DFT results

Q: What does PBE0-D3(BJ) give for gaseous [GaMe2(NH2)]2?
A: The interatomic distance between the central gallium atom and the carbon atom of the ligand is 1.965 Å, the interatomic distance between the central gallium atom and the nitrogen atom of the ligand is 2.020 Å, the IAO charge on the central Ga is 0.91 e, the q(Ga) of the central atom from Bader analysis is 1.48 e and the d(M···M), M = central atom is 2.942 Å.

Task: estimate the ωB97X-D3(BJ) result for the precursor complex in the gas-phase ligand metathesis of Ga(CH<sub>3</sub>)<sub>3</sub> with AlH(CH<sub>3</sub>)<sub>2</sub> giving GaH(CH<sub>3</sub>)<sub>2</sub> and Al(CH<sub>3</sub>)<sub>3</sub> (total electron spin 0).
Answer: Ga-C bond length (bond that breaks during the reaction) 2.19 Å, Ga-C Mayer bond order (bond broken by the reaction) 0.52, Al-H bond length (bond that breaks during the reaction) 1.59 Å, Al-H Mayer bond order (bond broken by the reaction) 0.98, d(Ga–H) for the bond formed by the reaction 3.40 Å and Mayer bond order of the new Ga–H bond made by the reaction 0.00

Q: What does ωB97X-D3(BJ) give for gaseous GaMe2(OSiMe3) (name: dimethyl(trimethylsiloxo)gallium)?
A: The center-to-ligand Ga-C separation is 1.955 Å, the interatomic distance d(Ga-O) is 1.794 Å, the bond angle ∠(C–Ga–C) is 130 degrees, the narrowest C–Ga–O angle is 113 degrees and the widest C–Ga–O angle is 117 degrees.

Task: estimate the ωB97X-D3(BJ) result for the gas-phase ligand-exchange reaction Ga(CH<sub>3</sub>)<sub>3</sub> + Al(CH<sub>3</sub>)<sub>2</sub>Cl → Ga(CH<sub>3</sub>)<sub>2</sub>Cl + Al(CH<sub>3</sub>)<sub>3</sub>.
Answer: internuclear separation of the reacting Ga–C bond in the first reactant 1.97 Å, first-reactant Mayer bond order for the Ga–C bond that undergoes reaction 1.03, net charge on the Ga atom in reactant 1 by Hirshfeld partitioning 0.52 e, internuclear distance of the reacting Al–Cl bond in the second reactant 2.11 Å, Al-Cl Mayer BO (reacting bond, reactant 2) 1.14 and charge on the aluminum centre in the second reactant by Hirshfeld partitioning 0.58 e

Q: What does ωB97X-D3(BJ) give for gaseous Ga(CH2Ph)Cl2⁻ (doublet, anion of: (benzyl)dichlorogallium)?
A: The center-to-ligand Ga-C separation is 2.041 Å, the center-to-ligand Ga-Cl separation is 2.281 Å, the narrowest C–Ga–Cl angle is 104 degrees, the widest C–Ga–Cl angle is 105 degrees and the bond angle ∠(Cl–Ga–Cl) is 106 degrees.

Task: estimate the PBE0-D3(BJ) result for gaseous GaMe3(AsH3).
Answer: interatomic distance between the central gallium atom and the carbon atom of the ligand 1.976 Å, interatomic distance between the central gallium atom and the arsenic atom of the ligand 2.795 Å, IAO charge on the central Ga 0.77 e and q(Ga) of the central atom from Bader analysis 1.29 e

Q: What does ωB97X-D3(BJ) give for gaseous GaMe2(GeH3) (name: (germyl)dimethylgallium)?
A: The center-to-ligand Ga-C separation is 1.969 Å, the interatomic distance d(Ga-Ge) is 2.432 Å, the bond angle ∠(C–Ga–C) is 120 degrees and the ∠C–Ga–Ge is 120 degrees.

Task: estimate the PBE0-D3(BJ) result for gaseous GaMe2(SiCl3).
Answer: interatomic distance between the central gallium atom and the carbon atom of the ligand 1.951 Å, interatomic distance between the central gallium atom and the silicon atom of the ligand 2.420 Å, IAO charge on the central Ga 0.69 e and q(Ga) of the central atom from Bader analysis 1.12 e